Calculated properties

Formula  Space group  System  Functional  Result
cubic AlIrSrTi  F$\bar{4}$3m  -  B1WC  Poisson's ratio (Hill average) 0.439
hexagonal CrN$_6$NbW$_4$  P$\bar{6}$m2  spins alternating (0001) planes  HSE  net moment 0.00 μB/atom
hexagonal Ge$_2$Mn$_3$Sn  P6/mmm  -  HSE03  density of states within about 0.2 eV of the Fermi level 0.453 states/eV per atom; spin polarisation near the Fermi level -18.34 %; largest spin moment on one atom 3.173 μB
cubic Ni$_3$Si  Fm$\bar{3}$m  -  WC  density of states within about 0.2 eV of the Fermi level 0.665 states/eV per atom; mean Fermi velocity 4.530 10⁵ m/s
Ta2InSe2S2  Cc  Cc order with 71% unlike pairs  GGA-PBEsol  calculated band gap 0.00 eV
Ga4TaNb3O16  C2  -3.6% uniaxial strain along [001], other dimensions held  evGW0@r2SCAN  calculated band gap 5.28 eV
LaBiIn2O6  P-6m2  -  SevenNet-l3i5 (machine-learned potential)  lowest optical phonon at the zone centre (negative if imaginary) 29.43 cm⁻¹
tetragonal Al$_2$Nb$_5$W  P$\bar{4}$m2  -  HSEsol  density of states within about 0.2 eV of the Fermi level 0.756 states/eV per atom